Simulation summary

| formula | space group | method | remark | lowest photon energy with direct absorption coefficient α_dir ≥ 1 μm⁻¹ [eV] | computed absorption onset relative to the band gap [eV] | lowest photon energy with direct absorption coefficient α_dir ≥ 10 μm⁻¹ [eV] | 589 nm absorption coefficient due to k-conserving transitions [per μm] | ideal PCE at 0.5 μm absorber thickness (direct transitions only) [%] |
|---|---|---|---|---|---|---|---|---|
| Ca3GaN3 | P21/c | r2SCAN shifted to the HSE06 gap | - | 3.43 | 0.07 | 4.05 | 0.00 | 1.5 |
| C16H16O3 | P-1 | r2SCAN+rVV10 shifted to the HSE06 gap | - | 4.52 | 0.03 | 4.55 | 0.00 | 0.0 |
| Na₂Dy₂B₂TeO₁₀ | No. 14 | r2SCAN shifted to the HSE06 gap | 4f levels left out | 5.46 | 0.45 | 5.89 | 0.00 | 0.0 |
| silver manganese fluoride (Ag₂MnF₅) | No. 15 | r2SCAN+U shifted to the HSE06 gap | - | 3.74 | 0.11 | 3.86 | 0.00 | 0.4 |
| Ca6PN2Br3 | C2/m | r2SCAN shifted to the HSE06 gap | - | 3.18 | 0.16 | 3.43 | 0.00 | 3.1 |
| strontium iron oxide (Sr₂Fe₂O₅) | No. 69 | r2SCAN+U shifted to the HSE06 gap | - | 3.61 | 0.49 | 4.10 | 0.00 | 1.1 |
| Cs₂Al₂Si₃O₁₀ | No. 43 | r2SCAN shifted to the HSE06 gap | - | 7.55 | 0.96 | 8.34 | 0.00 | 0.0 |
| CaCrSi₂O₆ | No. 61 | r2SCAN+U shifted to the HSE06 gap | - | 4.10 | 0.11 | 6.84 | 0.00 | 0.0 |
| langasite-type La₃Ga₅HfO₁₄ | - | r2SCAN shifted to the HSE06 gap | - | 5.68 | 0.10 | 6.35 | 0.00 | 0.0 |
| potassium silver calcium bromide (K₂AgCaBr₅) | No. 36 | r2SCAN+rVV10 shifted to the HSE06 gap | - | 4.18 | 0.10 | 5.96 | 0.00 | 0.0 |
| C₁₀H₁₀K₂O₈S₂ | No. 14 | r2SCAN+rVV10 shifted to the HSE06 gap | - | 3.63 | 0.00 | 3.94 | 0.00 | 0.8 |
| cesium thallium iron bromide (CsTlFeBr₄) | No. 11 | r2SCAN+U+rVV10 shifted to the HSE06 gap | - | 3.72 | 0.23 | 4.75 | 0.00 | 0.5 |
| Ge3Cl5F | Cm | r2SCAN+rVV10 shifted to the HSE06 gap | - | 3.96 | 0.12 | 4.02 | 0.00 | 0.0 |
| rubidium lead iron bromide (RbPbFeBr₅) | No. 15 | r2SCAN+U+rVV10 shifted to the HSE06 gap | - | 3.62 | 0.28 | 4.62 | 0.00 | 0.9 |
| calcium chromium oxide (CaCr₂O₇) | No. 4 | r2SCAN shifted to the HSE06 gap | - | 3.75 | 0.03 | 4.21 | 0.00 | 0.4 |
| zinc sulfide (ZnS) | No. 156 | r2SCAN shifted to the HSE06 gap | - | 3.43 | 0.04 | 4.64 | 0.00 | 1.5 |
| RaSrF4 | I41/amd | r2SCAN shifted to the HSE06 gap | - | 8.39 | 0.31 | 9.00 | 0.00 | 0.0 |
| cesium iron chloride (CsFeCl₄) | No. 62 | r2SCAN+U+rVV10 shifted to the HSE06 gap | - | 3.80 | 0.09 | 3.95 | 0.00 | 0.3 |
| Na2Co(SeO4)2·2H2O | P-1 | r2SCAN+U shifted to the HSE06 gap | - | 5.22 | 0.74 | 5.91 | 0.00 | 0.0 |
| sodium lithium rhodium hydride (Na₂LiRhH₆) | No. 164 | r2SCAN shifted to the HSE06 gap | - | 4.34 | 0.39 | 5.41 | 0.00 | 0.0 |
| BaGeTeO₆ | No. 163 | r2SCAN shifted to the HSE06 gap | - | 5.62 | 0.57 | 5.89 | 0.00 | 0.0 |
| SbF₅ | No. 15 | r2SCAN+rVV10 shifted to the HSE06 gap | - | 6.69 | 0.38 | 7.12 | 0.00 | 0.0 |
| C13H10FNO | P21 | r2SCAN+rVV10 shifted to the HSE06 gap | - | 3.77 | 0.17 | 3.81 | 0.00 | 0.3 |
| C₁₀H₁₆N₄O₇Zn | No. 2 | r2SCAN+rVV10 shifted to the HSE06 gap | - | 4.86 | 0.17 | 5.10 | 0.00 | 0.0 |